Simulation summary

An N atom (in C8H25HfN4; bonded to H, 2 C and Hf; donating an H bond to N) of reacted Hf(NMe2)4 (turned into C8H25HfN4 (with H from the slab, on F)) on GaN(10-10), with one F on each top Ga and one H on each top N (coverage 1.01 per nm²) was studied in r2SCAN on r2SCAN+rVV10 geometries (remark: other products may be lower), where its ground-state Bader charge of N equals -1.22 e, its Q_Bader of N (final state, incl. core-hole charge) equals -1.22 e and its Bader electrons gained by the adsorbate upon core-hole creation (overestimates the charge transfer) equals 0.11.
Within LAK with a full core hole on r2SCAN geometries, an O atom (neighbours Ga at 1.87 Å (which has 4 O), Ga at 1.92 Å (4 O), Ga at 1.92 Å (4 O); 2.08 Å from the defect) at an O vacancy (charge +2; the missing O was bonded to 4 Ga; nearest metals Ga at 2.0 Å, Ga at 2.1 Å, Ga at 2.3 Å, Ga at 2.4 Å and Ga at 3.6 Å) in amorphous Ga-Zn-O with Ga:Zn = 5:1 (remark: such values missed their lab check; a learned potential made the glass) is found to have an O K-edge NEXAFS onset shift referenced to the same atom without the defect of 0.23 eV and a centre-of-gravity shift of the O K-edge absorption spectrum with respect to the same atom in the defect-free cell of -0.49 eV.
wurtzite ZnO co-doped with Li (8.33% of cation sites) and Y (8.33% of cation sites) (stress-free, one quasi-random Zn40Li4Y4O48 cell) was studied in DFT-r2SCAN (remark: not checked against measurements), where its thickness coupling coefficient kt² equals 12.9 %.
AlHI adsorbed on the Al-terminated NiAl(100) surface was studied in optB88-vdW//rev-vdW-DF2 (remark: the same calculation in rev-vdW-DF2 missed its lab check; some starts fell apart, so it may be short-lived), where its formation energy from bulk Al and gaseous HI equals -2.63 eV.
A gain peak (mostly the antisymmetric C-H stretch of CH3 bonded to Ga) in the infrared difference spectrum (after less before, reacting groups only, field normal to the surface, 20 cm-1 line width) of the step Hf-O-H* + GaMe3 → Hf-O-GaMe2* + CH4 (earlier: HfCl4 binds at O-H and loses Cl as HCl, then H2O replaces the grafted group's Cl with OH, releasing HCl (three times)) on (101)-oriented alpha-cristobalite SiO₂ with 4.9 Q3 Si-OH surface sites per nm² (1.6 nm² cell) was studied in r2SCAN+rVV10 (remark: such values missed their lab check in r2SCAN+rVV10; the product may have lower forms), where its harmonic wavenumber equals 3111 cm⁻¹.
Ir(CH₂CHCH₂)₃* → Ir(CH₂CHCH₂)₂(CH₂CHCH)* + H* on Ir(211) precovered with 2.2 CH₂CHCH₂/nm² (1.82 nm² cell) was studied in harmonic transition-state theory on optB88-vdW//rev-vdW-DF2 (remark: the same calculation in rev-vdW-DF2 missed its lab check on clean surfaces' barriers; may be too fast, as any rise to the separated fragments isn't counted), where its log10(k_f/s⁻¹) at 200 °C equals 11.4, its log10(k_f/s⁻¹) at 300 °C equals 11.7, its log10(k_f/s⁻¹) at 400 °C equals 12.0 and its common logarithm of the reaction probability per surface collision from the gas phase at 300 °C, layer blocking not included equals 0.0.
Within RPBE on r2SCAN geometries, a Ti interstitial in WC (tungsten carbide) (P6̄m2, no. 187) (remark: not checked against measurements) is found to have a solution energy of Ti relative to bulk Ti of 9.35 eV.
The Si-S pair (Si(C)–S(C)) in 4H-silicon carbide (4H polytype, charge +2, on the C site with 4 Si at 1.89 Å, atom: S with 4 Si at 2.16 to 2.21 Å, part of the defect) was studied in HSE06 ΔSCF on r2SCAN geometries (remark: such values missed their lab check, which had only other elements), where its S 2p binding energy minus that of sulfur substituting for carbon in charge state +2 equals -0.08 eV.
Within HSE06 on r2SCAN geometries, an In atom (neighbours O at 2.18, 2.19, 2.20, 2.25 and 2.28 Å; H at 2.06 Å; nearest metal Zn at 2.90 Å; 2.06 Å from the defect) at an O vacancy holding one H (charge 0; as H on metal; the missing O was bonded to 2 In and 2 Zn; nearest metals Zn at 1.9 Å, In at 2.0 Å, In at 2.0 Å, Zn at 2.3 Å and Zn at 3.1 Å) in amorphous In-Ga-Zn oxide (In:Ga:Zn = 5:1:6) (remark: not checked against measurements; a learned potential made the glass; it may ionize in a larger cell; this method's Ga and In couplings were 30 to 70% too small in two measured radicals; the isotropic part lacks core polarization; this form is never the stable one in HSE06) is found to have an isotropic hyperfine constant A_iso of ¹¹⁵In of 174 MHz, a smallest-magnitude principal value of the ¹¹⁵In hyperfine tensor of 163 MHz, a ¹¹⁵In hyperfine interaction along the principal axis of second-strongest coupling of 164 MHz and an A_max(¹¹⁵In) (hyperfine principal value of largest magnitude) of 195 MHz.
Within DFT-r2SCAN, Re (rhenium) (P6₃/mmc, no. 194) (in shear on (0001) along [2-1-10], other stresses relaxed) (remark: in r2SCAN the structure is unstable, or nearly so, even before it's strained) is found to have a ΔV/V_0 at shear strain γ = 14% of 0.8 % and a ΔV/V_0 at shear strain γ = 17.5% of 1.2 %.
The O-Al pair (O(N)–Al(Si)) in sinoite (disilicon dinitride oxide) (charge -1, spin 1/2, about C1 symmetry, nucleus: N with 3 Si at 1.72 to 1.75 Å, 1.75 Å from the atom with the most spin) was studied in PBEsol on HSE06 geometries (remark: this charge is never the stable one), where its ¹⁴N isotropic hyperfine coupling constant equals 27.3 MHz, its ¹⁴N anisotropic hyperfine constant b (A∥ = a + 2b) equals 2.73 MHz, its e²Qq/h (¹⁴N) equals -2.06 MHz and its spin-up minus spin-down electron count in the atom's Voronoi cell equals 0.063 electrons.
Within r2SCAN ΔSCF, a Ga atom (neighbours O at 1.82, 1.84, 1.85 and 1.87 Å; nearest metal Ga at 3.01 Å; 2.05 Å from the defect) at an O vacancy (charge +2; the missing O was bonded to 1 In and 2 Ga; nearest metals Ga at 2.0 Å, Ga at 2.1 Å, In at 2.2 Å, Ga at 3.3 Å and Ga at 3.5 Å) in amorphous In-Ga-O with In:Ga = 1:2 (remark: not checked against measurements; a learned potential made the glass; without the cell's charged background, about 0.2 eV higher per unit of positive charge) is found to have a Ga 2p core-level binding energy shift relative to the Ga average in the defect-free film of 0.44 eV.
the first transition state in the aqueous oxidation of the Si-H bond of Si(SiH3)3-H (a cluster model of silicon) by HO2⁻ (4 further explicit waters, etchant at 1 mol/L, multistep oxidation; at this point: Si-O forms) was studied in B3LYP-D4/C-PCM, where its interatomic distance r(Si-H) for the bond to the departing group equals 1.540 Å, its magnitude of the imaginary frequency ν‡ equals 80 cm⁻¹, its Si···O distance for the bond being formed equals 2.281 Å and its ∠(incoming group···central atom–leaving group) equals 178 deg.
Within r2SCAN+rVV10, the etch step (*Si)SiH3 + *Ge-H → *Si-*Ge + SiH4(g) (SiH4 leaving, with a neighbour's H; once the site has reacted with 2 H2) on Si0.5Ge0.5(100)-(2×1), with one H on each dimer atom (at the Si that starts bonded to H at 1.48, H at 1.49, H at 1.49 and Si at 2.35 Å, whose 2.35 Å bond breaks, 1.22 nm² cell) (remark: one random arrangement of the alloy) is found to have a Si-H distance at the transition state (a bond that the reaction forms) of 1.56 Å, a germanium–hydrogen separation in the transition state for the bond that breaks of 2.13 Å, a scissile Si–Si bond length in the transition-state geometry of 3.27 Å and a lower bound on the magnitude of the TS imaginary frequency of 246 cm⁻¹.
the reaction Sc(Me-amd)Cp2* → Sc(CH3NC(CH3)NCH2)Cp2* + H* on Al/Sc-terminated Al3Sc(111) precovered with 3.4 C2H5 per nm² (2.03 nm² cell, Me-amd: N,N'-dimethylacetamidinate) was studied in r2SCAN+rVV10//rev-vdW-DF2 (remark: the same calculation in rev-vdW-DF2 missed its lab check on clean surfaces' barriers; it binds differently on the clean surface), where its difference in gas-referenced transition-state energy between the covered and clean surfaces (covered − clean) equals 0.60 eV.
The Sc-Li pair (Sc(Al)–Li(Al)) in AlN (aluminum nitride) (charge -1, spin 1/2, about Cs symmetry, nucleus: Al with 4 N at 1.85 to 1.91 Å, 1.85 Å from the atom with the most spin, mean of 2 alike) was studied in DD-PBE0 on HSE06 geometries (remark: the isotropic part lacks core polarization), where its ²⁷Al isotropic hyperfine coupling constant equals -25.2 MHz and its b(²⁷Al) = (A_∥ − A_iso)/2 equals 1.08 MHz.
Within RPBE//rev-vdW-DF2, CH₃* on PhEt-covered Mo(321) (1.2 PhEt nm⁻²) (1.67 nm² cell, PhEt: ethylbenzene) (remark: the same calculation in rev-vdW-DF2 missed its lab check on clean surfaces) is found to have an adsorption energy (negative values indicate binding) of -2.31 eV.
Within HSE06 on r2SCAN geometries, a Ga atom (with a share of the trapped electrons; neighbours O at 1.88, 1.90 and 1.91 Å; nearest metal Ga at 2.55 Å; 1.47 Å from the defect) at an O vacancy (charge 0; the missing O was bonded to 2 Ga and 1 Zn; nearest metals Ga at 1.5 Å, Ga at 1.5 Å, Zn at 2.1 Å, Zn at 3.0 Å and Zn at 3.4 Å) in amorphous Ga-Zn-O with Ga:Zn = 1:5 (remark: such values missed their lab check; a learned potential made the glass) is found to have a gallium-71 quadrupolar coupling C_Q of -14.3 MHz and an EFG asymmetry parameter η of 0.79.
the oxygen vacancy with an added hydrogen atom near the interface of amorphous Al₂O₃ deposited on monolayer MoS₂ (1.5 Å into the amorphous Al2O3 from interface 1) was studied in HISS (remark: one site in one model; the passivant doesn't stay bonded at the defect; includes a wider rearrangement of the stack; an unsure charge correction; its depth differs with its charge; the same calculation in HSE06 missed its lab check), where its Fermi level at the +3/+1 charge-state crossover, relative to the monolayer MoS₂ VBM equals 2.08 eV.
Within DFT-r2SCAN, manganese interstitial in hydrogenated SiCN glass, 39 at.% hydrogen (charge +1, mean over cells' lowest sites) (remark: this method missed its lab check; the glass is a bond-switching model) is found to have a nearest-neighbour distance from Mn of 1.92 Å.
Within RPBE//rev-vdW-DF2, the bond-breaking step that turns adsorbed SiF₃CH₃ into adsorbed SiF₂CH₃ plus fluorine adatom on Co/Si-terminated CoSi₂(110) (remark: not checked against measurements) is found to have a ΔE_r (each adsorbed species calculated separately) of 0.15 eV.
Within r2SCAN+rVV10, the reaction O-SnCl3* + H2O → O-SnCl2(OH)* + HCl (co-reactant's ligand exchange; following O-H* + SnCl4 → O-SnCl3* + HCl; the grafted Sn is bonded to one O and two OH of the surface) on hydroxylated β-Ga₂O₃(010) with 5.8 terminal and 5.8 bridging OH/nm² (1.37 nm² cell) is found to have a product-state bond length of the newly formed Sn–O bond of 1.96 Å.
N on the B site in BN (boron nitride) (F4̄3m, no. 216) (charge +1, spin 1/2, about C3v symmetry, nucleus: N with 3 N at 1.46 Å, part of the defect, 2.03 Å from the atom with the most spin) was studied in r2SCAN on HSE06 geometries, where its e²Qq/h (¹⁴N) equals -7.27 MHz and its spin-up minus spin-down electron count in the atom's Voronoi cell equals 0.311 electrons.
An In atom (neighbours O at 2.03, 2.09, 2.10, 2.17 and 2.22 Å; nearest metal In at 3.14 Å; 2.25 Å from the defect) at an O vacancy with one H 2.9 Å away (charge 0; as H on metal; the missing O was bonded to 3 In and 1 Zn; the metals nearest to the vacant site are In at 2.1 Å, In at 2.2 Å, Zn at 2.3 Å, In at 2.3 Å and In at 3.6 Å) in non-crystalline In–Ga–Zn oxide with [In]:[Ga]:[Zn] = 4:1:1 was studied in DFT-r2SCAN (remark: a learned potential made the glass; it may ionize in a larger cell; this form is never the stable one in HSE06), where its N_s↑ − N_s↓ in the atom's PAW sphere equals 0.009 electrons, its p spin population ρ_p inside the atom's PAW sphere equals 0.008 electrons and its d-orbital spin population in the atom's PAW sphere equals 0.004 electrons.